DFT (r2SCAN) gives the (100) surface of YB4 [P4/mbm] (ending in YB over B) a mean of the two principal surface stresses (tension positive) of 1.1 N/m.
DFT (r2SCAN) gives a (110) slab of orthorhombic MnAsS [Pmn2₁, #31] (AsS-terminated, with Mn beneath) a mean of the two principal surface stresses (tension positive) of 1.3 N/m.
r2SCAN+rVV10 gives a (130) slab of orthorhombic Ba₇TeSe₅ [Cmcm, #63] (terminated by BaTe (out of BaTeSe₂), with 2 Ba, 2 Se (out of BaTeSe₂) and 2 Ba beneath) a mean of the two principal surface stresses (tension positive) of 0.5 N/m.
DFT (r2SCAN) predicts that a (110) slab of tetragonal InAgS₂ (InAgS2-terminated, with InAgS2 beneath) has a mean of the two principal surface stresses (tension positive) of 0.4 N/m.
r2SCAN+rVV10 gives the (110) surface of ZrCl4 [P2/c] (ending in Cl over Cl) a mean of the two principal surface stresses (tension positive) of 0.0 N/m.
DFT (r2SCAN) predicts that the (14-50) surface of La3Pd4 [R-3] (ending in Pd over La) has a mean of the two principal surface stresses (tension positive) of 1.1 N/m.
DFT (r2SCAN) predicts that a (0001) slab of rhombohedral Sc₂AsSe [R-3m, #166] (terminated by a half-occupied layer of Se, with Sc beneath) has a mean of the two principal surface stresses (tension positive) of -0.1 N/m.
DFT (r2SCAN) gives a (110) slab of tetragonal TaGaPtO₆ [P4₂nm, #102] (terminated by 3 O, with Pt₂Ga₂Ta₂O₆ beneath) a mean of the two principal surface stresses (tension positive) of 1.5 N/m.
DFT (r2SCAN) gives a (0001) slab of hexagonal Al₃RhCa₂ [P6₃/mmc, #194] (terminated by a half-occupied layer of Rh, with Ca beneath) a mean of the two principal surface stresses (tension positive) of 1.0 N/m.
r2SCAN+rVV10 predicts that a (110) slab of orthorhombic Rb₂TeSe₂ [Cmc2₁, #36] (Rb-terminated, with Se and Te beneath) has a mean of the two principal surface stresses (tension positive) of 0.1 N/m.
r2SCAN+rVV10 gives the (111) surface of antifluorite Rb2Se [Fm-3m] (ending in Rb over Se) a mean of the two principal surface stresses (tension positive) of 0.4 N/m.
DFT (r2SCAN) gives a (10-1) slab of monoclinic Y₅CaSe₆ [C2/m, #12] (Y5CaSe6-terminated, with Y5CaSe6 beneath) a mean of the two principal surface stresses (tension positive) of 1.9 N/m.